| Compound | Symmetry | System | measured | Method | Remark | Result |
|---|---|---|---|---|---|---|
| cuprite-structure Ag2O | - | (111) face, film 10.7 angstroms in thickness | - | r²SCAN | - | surface energy 0.65 J m-2 |
| NbSi5C6 | P3m1 | neutral C vacancy (site 2 of 6), 48-atom cell | - | PBE | - | mean radial shift ⟨Δr⟩ of the defect's first neighbours (negative if inward) 0.066 Å; largest displacement magnitude among host-lattice atoms 0.099 Å |
| monoclinic Hf2TiNiSi8 | Pm | neutral interstitial Hf (Hf_i), supercell size: 24 atoms | - | PBE | - | N(E) within ~0.4 eV of EF 0.385 states/eV per atom |
| stranskiite (CuZn2As2O8) | - | (001) face, film 18.8 angstroms in thickness | - | PBEsol0 | - | IP 9.29 eV |
| monoclinic RuNiGeSi | P2_1 | neutral vacancy on the Ge sublattice (VGe), 32-atom host supercell, chemical potentials taken from the elemental phases | - | r²SCAN | - | E_f 1.82 eV |
| Mo2Co2NiSi4 | P3m1 | (11-20) surface, 7.5 Å film | - | PBEsol | - | mean nearest-neighbor separation 2.293 Å; distance between the top and bottom atomic planes of the slab 5.880 Å; minimum distance between any two atoms 2.240 Å |
| cubic Co | Fd-3m | (111) face, film 13.2 angstroms in thickness | Co (phase not stated): mean surface energy 2.282 J/m² (high temperature, printed temperature unit doubtful) | PBE | - | surface energy 2.38 J m-2 |
| antifluorite K2S | - | (111) face, film 17.2 angstroms in thickness | - | HSEsol | - | theoretical band gap 2.93 eV |
| hexagonal BeF2 | P6_222 | Be-site Sb (SbBe), 1/9 substitution | - | PBEsol | - | mean dopant–neighbour distance over the 4 closest atoms 2.210 Å; ΔV_atom/V_atom 3.395 % |
| orthorhombic Sn2SiGeO8 | Immm | - | - | LDA | - | mh* (harmonic average over directions) 1.301 mₑ; shear modulus (VRH average) 120.7 GPa; isotropic Young's modulus in the Voigt–Reuss–Hill (VRH) scheme 310.8 GPa; frequency of the highest optical mode at Γ in the computed cell 823.8 1/cm; ΔH_mix relative to SnSiO4 (Cmmm) and SnGeO4 (Cmmm) 2.771 meV/atom |
| monoclinic NiCu2Au | P2/m | - | - | LDA | doubtful: the average over energy may be far from the value at the Fermi level itself, and can even change the other way | N(E) within ~0.4 eV of EF 0.593 states/eV per atom |
| moissanite-6H (SiC) | - | neutral vacancy on the C sublattice (VC) (site 2 of 3), C-rich environment, 48 atoms per supercell | - | PET-OMAD-S (machine-learned potential) | - | E_f 3.32 eV |
| stishovite (SiO2) | P42/mnm | (001) surface, 5.4 Å film | SiO2 (amorphous): electron affinity 0.9 eV (298 K) | HSE06@PBE | - | CBM depth below vacuum 3.07 eV |
| tetragonal Ru2GaAl | P4/mmm | neutral vacancy on the Ru sublattice (VRu), 32-atom host supercell, chemical potentials taken from the elemental phases | - | PET-OMAD-S (machine-learned potential) | - | E_f 0.83 eV |
| tetragonal RbMnSb | P4/nmm | - | - | PBEsol | not the ground state | magnetic moment per atom 1.36 μB per atom |
| hexagonal La2O3 | P-3m1 | (10-11) face, film 8.9 angstroms in thickness | - | WC | doubtful: it includes the strain energy of another functional's geometry | surface energy 1.15 J m-2 |
| Al2S3 | R-3c | (10-10) surface, 5.2 Å film | - | PBEsol | - | CBM depth below vacuum 3.78 eV |
| zinc-blende GaP | F-43m | (110) surface, 17.3 Å film | electron affinity 3.45 eV (single crystal, (110) face, cleaved surface, approximate preliminary value, photoemission) | PBE+D3(BJ) | - | CBM depth below vacuum 4.19 eV |
| Ga2Cu | Fm-3m | (110) surface, 10.2 Å film | - | PBEsol | - | surface energy 1.07 J m-2 |
| defect chalcopyrite CdAl2S4 | I-4 | Cd-site In (InCd), 1/5 substitution | - | PBEsol | - | net μ_spin per cell 0.926 Bohr magnetons; largest single-site spin moment (m_max) 0.189 Bohr magnetons |
| trigonal KNaGe7 | P3m1 | (11-20) face, film 12.6 angstroms in thickness | - | LDA | doubtful: it includes the strain energy of another functional's geometry | surface energy 0.50 J m-2 |
| cubic AlN | F-43m | Al-site Ge (GeAl), 1/27 substitution | - | PBE | - | substitutional energy 4.05 eV |
| orthorhombic MgCdZn4O6 | Pmm2 | neutral interstitial Zn (Zn_i), 24-atom host supercell, chemical potentials taken from the elemental phases | - | PBEsol+D3(BJ) | doubtful: it includes the strain energy of another functional's geometry | E_f 2.22 eV |
| trigonal PbAs2O6 | P-31m | (11-20) face, film 10.0 angstroms in thickness | - | PBE | - | mean nearest-neighbor separation 1.887 Å; distance between the top and bottom atomic planes of the slab 9.758 Å; minimum distance between any two atoms 1.709 Å |
| rhombohedral NaLaOSe | R3m | (11-20) face, film 4.0 angstroms in thickness | - | MACE-MPA-0 (machine-learned potential) | - | surface energy 0.45 J m-2 |
| Au | - | (110) film, about 9 Å thick, with Ag for the outermost Au | - | PBEsol | - | N(E) within ~0.2 eV of EF 0.327 states/eV per atom |
| trigonal ScAlN2 | P3m1 | N-site O (ON) (next to 1 Al and 3 Sc), 1/18 substitution | - | PBEsol | doubtful | net μ_spin per cell 0.481 Bohr magnetons; largest single-site spin moment (m_max) 0.028 Bohr magnetons |
| SrTiO3 | Pm | Ni substituting for Ti, 1 in 6 | - | HSE06 | - | theoretical HOMO-LUMO energy gap ΔEHL 1.853 eV |
| monoclinic HfTaMoSi6 | P2 | Ta-site Pb (PbTa), 1/4 substitution | - | SevenNet-0 (machine-learned potential) | - | substitutional energy 4.13 eV |
| trigonal NbWMo | P3m1 | neutral Nb antisite on the W site (NbW), 27-atom host supercell, chemical potentials taken from the elemental phases | - | PET-MAD-S 1.6 (machine-learned potential) | - | E_f -0.01 eV |
| orthorhombic Ca3NAs | - | (001) face, film 13.3 angstroms in thickness | - | HSE06 | - | IP 2.36 eV |
| HfZr2S6 | - | ultrathin sheet | - | PBE0@PBE | - | theoretical band gap 2.89 eV |